DFT results

Sn6GeSi9 in R3m
functional: RPBE
E_form: 0.2 eV atom⁻¹

Ge₂O₈SrV₂ in No. 165
functional: PBE+U
E_form: -2.4 eV atom⁻¹